Within optB88-vdW, the (11-20) SnAuAs surface [#156] (5.9 Å thick) (remark: doubtful: it includes the strain energy of another functional's geometry) is found to have a surface energy of 0.60 J/m2. Within HSE03, HgPb2O2Cl2 [#12] is found to have a computed band-gap energy of 2.99 eV. the (11-20) Ni4Pd2Co surface [#160] (3.9 Å thick) was studied in DFT (PBEsol), where its magnetization M equals 0.82 Bohr magnetons per atom. Within r2SCAN meta-GGA, the (001) surface of SrTiF6 [Fm-3m] (12.8 Å film) is found to have an E_vac − E_CBM of 4.22 eV. Within HSE06 hybrid DFT, the (11-20) surface of Sc4SnC2Se [P-6m2] (3.4 Å film) (remark: doubtful) is found to have an E_vac − E_CBM of 2.93 eV. The (110) surface of Li2CdGe [Fm-3m] (4.5 Å film) was studied in DFT (PBEsol), where its D(E) averaged from about 0.2 eV below to about 0.2 eV above EF equals 0.303 states/eV per atom. The (110) surface of MgHfZrZn [P4mm] (4.4 Å film) was studied in BLYP, where its computed band-gap energy equals 0.00 eV. BiV5Zr6C2 [#8] (dopants close together) was studied in optB88-vdW (remark: doubtful: it includes the strain energy of another functional's geometry), where its energy of the pair relative to the two isolated defects equals -0.056 eV. Sb_Cd× (6-fold site) in InCd2SbO6 [#146] (pure-element reservoirs, 30-atom supercell) was studied in HSE06 hybrid DFT (remark: doubtful: it includes the strain energy of another functional's geometry), where its E_form equals 1.90 eV. Within DFT (PBEsol), In_Ga in Ga2Co3La [#191] (1 in every 12 substituted) (remark: doubtful: two programs disagree under PBEsol) is found to have a total spin magnetic moment of the cell of 2.951 μ_B. Se substituting for Ga in Ga2S2Te [I41md] (1 in 12) was studied in HSE06 hybrid DFT, where its substitution energy E_sub equals 3.43 eV. Within r2SCAN meta-GGA, V_Ge× in HgBeGeSe4 [#82] (35 atoms per supercell) is found to have an average nearest-neighbor outward relaxation at the defect site of -0.322 angstrom and a maximum host-atom displacement of 0.591 angstrom. Mg_Zn× in ZnRh2Mg2 [#127] (40 atoms per supercell) was studied in r2SCAN meta-GGA, where its D(E) averaged from about 0.4 eV below to about 0.4 eV above EF equals 0.501 states/eV per atom. NaCl-type magnesium selenide was studied in HSE06 hybrid DFT, where its computed largest energy gap near the Fermi level equals 2.655 eV and its computed energy gap between occupied and unoccupied states equals 2.655 eV. Experimentally, MgSe (zincblende, F-43m) has a band gap of 4.0 eV. Within r2SCAN meta-GGA, the (11-20) Pb3Mg2S3Se2 surface [#160] (4.0 Å thick) is found to have an E_vac − E_CBM of 2.76 eV. Within DFT (PBEsol), Cd substituting for Cu in delafossite LaCuO2 [R-3m] (12.5% Cd) is found to have a total spin magnetic moment of the cell of 1 μ_B and a max. atomic spin moment ms of 0.136 μ_B. Hg substituting for Al in LiAlSi2O6 [C222] (1 in 4) was studied in r2SCAN meta-GGA, where its substitution energy E_sub equals 9.99 eV. Co substituting for Mg in post-perovskite MgGeO3 [Cmcm] (1 in 6) was studied in DFT (PBEsol), where its total spin magnetic moment of the cell equals 3 μ_B and its max. atomic spin moment ms equals 2.471 μ_B. Within r2SCAN meta-GGA, AgRu4MoNb2 [#123] is found to have a unit-cell parameter a of 4.366 angstrom and a cell parameter along the c axis of 6.424 angstrom. Within HSE06 hybrid DFT, Ga_In (next to 3 As and 1 Sb) in Al2InAs2Sb [#6] (1 in every 4 substituted) is found to have a computed largest energy gap near the Fermi level of 0.899 eV and a computed energy gap between occupied and unoccupied states of 0.899 eV. Lu2Ge2O7 (lutetium digermanate) [#12] was studied in AM05, where its CBM effective mass equals 0.41 m_e. F substituting for N in zinc-blende GaN [F-43m] (1 in 16) was studied in r2SCAN meta-GGA, where its unit-cell parameter a equals 4.523 angstrom, its mean distance between the dopant and its 4 nearest neighbours equals 2.239 angstrom and its volumetric strain based on volume per atom equals 1.642 %. Within BEEF-vdW, NiCoIr2 [#119] is found to have a D(E) averaged from about 0.2 eV below to about 0.2 eV above EF of 1.238 states/eV per atom and a mean magnitude of the group velocity on the Fermi surface of 3.224 10⁵ m/s. Within vdW-DF2, the (1 0 0) ZnSb2 surface [#14] (9.8 Å thick) is found to have an E_vac − E_CBM of 3.69 eV.